First-principles data

## monoclinic PbCa3Ge2O8 [C2]
PBEsol results
Ca–neighbour distance averaged over the 6 closest atoms: 2.385 angstrom
Pb–neighbour distance averaged over the 6 closest atoms: 2.530 angstrom

## SrCaYO3 [C2/m]
r2SCAN results
Ca–neighbour distance averaged over the 6 closest atoms: 2.464 angstrom
Sr–neighbour distance averaged over the 6 closest atoms: 2.511 angstrom

## monoclinic CaSr3S2Cl4 [Pm]
r2SCAN+D3(BJ) results
Ca–neighbour distance averaged over the 6 closest atoms: 2.830 angstrom
Sr–neighbour distance averaged over the 6 closest atoms: 2.942 angstrom